alpha-quartz SiO2 [P3221], Fe on Si's site, charge -2, spin 2, about C2 symmetry, nucleus: O with 2 Si at 1.60 to 1.61 Å, 3.54 Å from the atom with the most spin, mean of 2 alike
functional: PBEsol on HSE06 geometries
isotropic ¹⁷O hyperfine coupling a: 0.27 MHz
axial ¹⁷O hyperfine coupling b (A∥ = a + 2b): -0.24 MHz
quadrupole coupling eQVzz/h of ¹⁷O: -5.44 MHz
net spin on the atom (in its Voronoi cell): 0.001 electrons

monoclinic HfO2 [P21/c], Ru on Hf's site, charge -1, spin 1/2, about C1 symmetry, nucleus: O with 1 Ru at 1.99 Å and 2 Hf at 2.01 to 2.11 Å, 1.99 Å from the atom with the most spin
functional: DD-PBE0 on HSE06 geometries
isotropic ¹⁷O hyperfine coupling a: 0.67 MHz
axial ¹⁷O hyperfine coupling b (A∥ = a + 2b): -6.20 MHz
quadrupole coupling eQVzz/h of ¹⁷O: -3.51 MHz
net spin on the atom (in its Voronoi cell): 0.033 electrons